Mg2AgAlS4 (I-42m) by PBEsol → E$_{f}$ -1.10 eV per atom
TiSeHI (R3m) by HSE06+D3 → calculated VBM–CBM gap 1.52 eV